Simulation summary

rhombohedral bismuth(III) telluride (R3̄m), Fe_Bi center, in the growth that favours it most, with chemical potentials relative to the elements of -0.1 eV for Fe and -0.52 eV for Bi by r²SCAN+rVV10 with HSE06 band edges (remark: not checked against measurements) → E_form at the VBM (q = -1) 1.04 eV, E_form at the VBM (q = -2) 2.17 eV, formation energy with the Fermi level at midgap 0.62 eV
wet-etch reaction in which aqueous F⁻ breaks the Si-Si bond of silicon modeled as a Si(SiH₃)(OH)₂-SiH₃ cluster, 6 further explicit waters, etchant at 1 mol/L, associative path by ωB97M-V/SMD//B3LYP-D4 (remark: this method missed its lab check) → gas-phase ΔEel part of the activation Gibbs energy at 25 °C -79.9 kJ/mol, continuum solvation contribution to the Gibbs energy of activation at 25 °C 54.6 kJ/mol, zero-point energy contribution to the Gibbs free energy of activation at 25 °C 4.9 kJ/mol, thermal enthalpy component of the free energy barrier at 25 °C -0.1 kJ/mol, entropic contribution (−TΔS‡) to the Gibbs free energy of activation at 25 °C 54.9 kJ/mol
wurtzite GaN (P63mc), Ca on Ga's site next to interstitial H, charge +1, spin 1/2, about C1 symmetry, nucleus: Ga with 4 N at 1.93 to 1.95 Å, 4.69 Å from the atom with the most spin by DFT-HSE06 (remark: the sign means little, as η is near 1) → e²qQ/h for ⁶⁹Ga -6.01 MHz, EFG asymmetry (Vxx − Vyy)/Vzz 0.99
reaction Ir(C2H4)2(acac)* + H* → Ir(C2H4)2* + Hacac* on Ir(211) precovered with 5.5 H per nm², 1.82 nm² cell, Hacac: acetylacetone (enol), acac: acetylacetonate by r²SCAN+rVV10//rev-vdW-DF2 (remark: the same calculation in rev-vdW-DF2 missed its lab check on clean surfaces' barriers; the barrier may be too low, as DFT didn't follow the whole path; DFT didn't follow the whole path) → activation barrier with respect to the separately adsorbed reactants 0.94 eV
zinc-blende GaAs (F-43m), Te on As's site next to a vacancy of As, net spin 1 μB at charge +1 and 0 μB at charge 0 by r²SCAN + one-dimensional multiphonon theory with HSE06 coupling (remark: one charge is never the lowest (negative U); one vibration describes it poorly; from an extrapolated curve; such values missed their lab check badly, and real capture can be far faster) → direct MPE hole capture cross section at 300 K (initial charge 0) 2.4e-15 cm²
amorphous In₂O₃ (a-In₂O₃), O atom (bonded to 4 In; 3.87 Å from the defect) at interstitial H (charge -1; as a hydroxyl; nearest metals In at 2.6 Å, In at 2.7 Å, In at 2.8 Å, In at 3.5 Å and In at 3.6 Å) by DFT-r2SCAN (remark: such values missed their lab check; a learned potential made the glass; the structure isn't a minimum in HSE06; it may ionize in a larger cell; metals trap two of the electrons, and in HSE06 such forms are almost never as stable as charge +1; includes a lasting rearrangement of the glass) → C_Q (e²qQ/h) of ¹⁷O 2.39 MHz, electric-field-gradient (EFG) asymmetry η 0.29
amorphous Ga-Zn oxide (Ga:Zn = 1:5), O atom (bonded to 1 Ga and 2 Zn; 3.60 Å from the defect) at interstitial H (charge -1; as H on metal; nearest metals Zn at 1.7 Å, Zn at 1.7 Å, Zn at 2.2 Å, Zn at 2.8 Å and Zn at 3.4 Å) by HSE06 on r²SCAN geometries (remark: such values missed their lab check; a learned potential made the glass; usually not the lowest form at this charge) → C_Q (e²qQ/h) of ¹⁷O -4.84 MHz
zinc(II) selenide (ZnSe) (F4̄3m), interstitial Cu at the core of the 30° Shockley partial dislocation with Se core atoms, Burgers vector 1/6⟨112⟩, line along ⟨110⟩, glide plane (111), lowest core structure found, one defect per 16.0 Å of line by DFT-r2SCAN (remark: this method missed its lab check in Si; includes the potential of a charged line, which depends on the cell) → binding energy to the dislocation (positive = attractive) at a Fermi level 0.59 eV above the VBM 1.57 eV, binding energy to the dislocation (positive = attractive) at a Fermi level 1.77 eV above the VBM 1.57 eV
bare β-Si₃N₄ (101̄0) surface, C atom (bonded to 2 H, C and Zn; C-C 1.53 Å, C-Zn 1.99 Å) of intact adsorbed ZnEt2, coverage 0.76 per nm² by r²SCAN+rVV10 (remark: at best metastable, as a reacted form is lower) → smallest bonded C–H distance 1.09 angstrom, longest C-H bond distance 1.10 angstrom, height along the surface normal, measured from the adsorbate-free slab's topmost heavy atom 2.9 angstrom
wurtzite AlN co-doped with Mg (8.33% of cation sites) and Zr (8.33% of cation sites), (0001) film at -1% biaxial strain, one quasi-random Al40Mg4Zr4N48 cell, lowest unconstrained path found for polarization reversal in 48 formula units by DFT-PBEsol (remark: not checked against measurements) → energy barrier for polarization reversal 81.6 meV per formula unit
tantalum mononitride (TaN) (P6̄m2), Ca diffusing by the vacancy mechanism, on Ta's site, paired with a vacancy of Ta, rich limits set by the pure elements or spontaneous vacancies, ignoring other compounds by DFT-r2SCAN (remark: this method missed its lab check; a structure wasn't relaxed in its final electronic state; diffusion in real samples may be far faster) → activation energy of diffusion with equilibrium vacancies, Ta-rich 6.66 eV, activation energy of diffusion with equilibrium vacancies, N-rich 4.00 eV
bare Ti(0001), surface Ti atom (bonded to 12 Ti, and to W of the adsorbate; 0.6 Å below the adsorbate-free surface's top heavy atom) beside the adsorbed product of the step WCl5 → WCl4* + Cl*, coverage 0.84 per nm² by r²SCAN+rVV10 (remark: the product may have lower forms) → smallest bonded Ti–Ti distance 2.59 angstrom, longest Ti–Ti bond 3.67 angstrom, d(Ti–W_ads) 2.32 angstrom
hafnium dioxide (HfO₂) (Pca2₁), La_Hf–Hᵢ center, charge -1, spin 1/2, about C1 symmetry, nucleus: Hf with 7 O at 2.02 to 2.26 Å, 4.28 Å from the atom with the most spin by PBEsol on HSE06 geometries (remark: this charge is never the stable one; the electron may be partly the host's own; the isotropic part lacks core polarization) → isotropic component of the ¹⁷⁷Hf hyperfine tensor 22.1 MHz, dipolar ¹⁷⁷Hf hyperfine coupling constant T (A∥ = a_iso + 2T) 1.36 MHz
orthorhombic Hf₀.₅Zr₀.₅O₂(100)/amorphous SiO₂ stack, Si atom (bonded to 4 O at 1.59 to 1.80 Å; 2.7 Å from the defect's centre; 4.5 Å into the amorphous SiO2 from the interface) at an O vacancy (charge +2; 5.7 Å into the amorphous SiO2 from the interface) in a stack by r²SCAN ΔSCF on HSE06 geometries (remark: atoms' shifts narrowly missed their lab check; one small model of the interface; the alloy is an ordered stand-in; includes a wider rearrangement of the stack; the frozen core made Si's shifts 12% too large in test molecules) → change in the same atom's Si 2p binding energy on introducing the defect 1.26 eV
otherwise H-covered Ge(001)-2×1, reaction Si2H5* + H* → SiH2* + SiH4(g) (elimination from an adsorbed fragment; the group's SiH3 leaves with the other site's H, and its Si atom bonds to that site) at neighbouring atoms of two dimers in one row (Ge-Si2H5 and Ge-H), 2.56 nm² cell by transition-state theory on HSE06-D3(BJ)//r²SCAN+rVV10 (remark: not checked against measurements; a lower path may exist) → log10 k (k in s⁻¹) at 300 °C -7.6, log10 k (k in s⁻¹) at 400 °C -4.4, log10 k (k in s⁻¹) at 500 °C -2.0
OH-terminated Si(111) (one OH per surface Si atom), band of the Si-O stretch of OH bonded to Si (5 modes per cell) at the reacting site before the step O-H* + SiMe3(NMe2) → O-SiMe3* + HNMe2, 1.2 nm² cell by r²SCAN+rVV10 (remark: an idealized termination) → intensity-weighted centroid of the harmonic frequencies 833 cm⁻¹, harmonic wavenumber ν̃ of the deuterated analogue (D instead of H) 834 cm⁻¹
amorphous 1:4:1 indium-gallium-zinc oxide, O atom (neighbours Ga at 1.87 Å (which has 5 O), In at 2.06 Å (5 O), In at 2.13 Å (6 O); 2.66 Å from the defect) at an O vacancy holding one H (charge -1; as H on metal; the missing O was bonded to 2 Ga and 1 Zn; nearest metals Zn at 1.6 Å, Ga at 1.7 Å, Ga at 1.9 Å, Ga at 3.2 Å and Ga at 3.2 Å) by DFT-r2SCAN (remark: such values missed their lab check; a learned potential made the glass; metals trap two of the electrons, and in HSE06 such forms are almost never as stable as charge +1) → C_Q (e²qQ/h) of ¹⁷O 4.72 MHz, electric-field-gradient (EFG) asymmetry η 0.50
cleavage of the Ge–O bond by H₃PO₄ in water for the Ge(OH)₃-OSiH₃ cluster model of oxidized SiGe, 2 further explicit waters, etchant at 1 mol/L, associative path by PBE0-D3(BJ)/SMD//B3LYP-D4 (remark: this method missed its lab check; the change with temperature is unreliable) → log10 of the Eyring rate constant per bond (s⁻¹) at 80 °C and 1 M etchant 5.2, log10 of the Eyring rate constant per bond (s⁻¹) at 160 °C and 1 M etchant 4.6
aluminum substituting for hafnium near the interface of amorphous HfO₂ on amorphous Al₂O₃, 5.5 Å into the amorphous HfO2 from interface 2, at a site bonded to 6 O by TASK (remark: one site in one model; a metastable level in HSE06; the glass itself may hold the carrier; involves a charge at which the stack's own anions bond to each other; the same calculation in HSE06 missed its lab check) → trap energy ET − EV for the +1/0 transition, with respect to the a-HfO₂ valence band 0.35 eV
a-InZnO (In:Zn = 5:1), In atom (bonded to 6 O; 3.23 Å from the defect) at an O vacancy holding two H (charge +2; as one H on metal and a hydroxyl; the missing O was bonded to 3 In; nearest metals In at 2.0 Å, In at 2.1 Å, In at 2.3 Å, Zn at 3.4 Å and In at 3.6 Å) by LAK on r²SCAN geometries (remark: such values missed their lab check, which had only other elements; a learned potential made the glass) → quadrupole coupling constant C_Q of ¹¹⁵In 103 MHz
a-GaZnO (Ga:Zn = 1:1), O atom (bonded to 1 Ga and 2 Zn; 1.83 Å from the defect) at interstitial H (charge +1; as a hydroxyl; nearest metals Ga at 2.4 Å, Zn at 2.5 Å, Ga at 2.6 Å, Zn at 3.1 Å and Zn at 3.1 Å) by HSE06 on r²SCAN geometries (remark: such values missed their lab check; a learned potential made the glass; includes a lasting rearrangement of the glass; the sign means little, as η is near 1) → C_Q (e²qQ/h) of ¹⁷O -3.95 MHz
GaF3(01-12) with one added GaF3 unit, reaction GaI* + F* + HI(g) → GaI2* + HF(g) at the added Ga atom (originally bonded to 6 F), 2.01 nm² cell by HSE06-D3(BJ)//r²SCAN+rVV10 (remark: not checked against measurements) → ligand uptake energy (negative = exothermic) -0.57 eV
gas-phase ligand exchange Pt(CH₃)₂(cod) + AlH(CH₃)₂ ⟶ PtH(CH₃)(cod) + Al(CH₃)₃, cod: 1,5-cyclooctadiene by ωB97M-V on a saddle from the learned potential OrbMol-v2 (remark: not checked against measurements; DFT didn't confirm this saddle) → zero-point-exclusive TS energy relative to the reactants at infinite separation (S = 0 path, elementary step 2 of 2) -76.6 kJ/mol
C-type yttrium(III) oxide, Sn_Y center, on the Y site with 6 O neighbours at a mean 2.28 Å, net spin 1 μB at charge -2 and 0 μB at charge -3 by HSE06 + one-dimensional multiphonon theory (remark: one charge is never the lowest (negative U); depends on where the coupling is taken; such values missed their lab check badly, and real capture can be far faster) → direct MPE electron capture cross section at 300 K (initial charge -2) 2.2e-22 cm², direct MPE electron capture cross section at 150 K (initial charge -2) 8.3e-24 cm², direct MPE electron capture cross section at 450 K (initial charge -2) 1.1e-21 cm², Cn (300 K, direct multiphonon capture, defect charge q = -2 before capture) 3.6e-15 cm³/s, activation energy of the electron capture cross-section near 300 K, charge state -2 0.11 eV